Simulation summary

When trigonal SrAl₂Ge₂ (strontium aluminum germanide) (P-3m1) (elements: metals) is calculated with r²SCAN, the E_form of the lowest-energy stoichiometric antisite pair is 2.22 eV.

We ran r²SCAN+rVV10 on rhombohedral NaBiTe₂ (sodium bismuth telluride) (R-3m) and found that its E_form of the lowest-energy stoichiometric antisite pair is 0.82 eV.

We ran r²SCAN+rVV10 on Tl2Pd3S4 (Fmmm) and found that its E_form of the lowest-energy stoichiometric antisite pair is 2.43 eV.

When orthorhombic intermetallic YCo₂In (Pmma) is calculated with r²SCAN, the E_form of the lowest-energy stoichiometric antisite pair is 1.23 eV.

We ran r²SCAN on cubic Hf₃Al₃N (hafnium aluminum nitride) (Fd-3m) and found that its E_form of the lowest-energy stoichiometric antisite pair is 2.85 eV.

When Ni2Rh13 (P-1) is calculated with r²SCAN, the E_form of the lowest-energy stoichiometric antisite pair is -0.04 eV.

We ran r²SCAN on Co3ZnN (Pm-3m) and found that its E_form of the lowest-energy stoichiometric antisite pair is 1.31 eV.

When cubic Ag₃NbSe₄ (silver niobium selenide) (P-43m) is calculated with r²SCAN, the E_form of the lowest-energy stoichiometric antisite pair is 2.85 eV.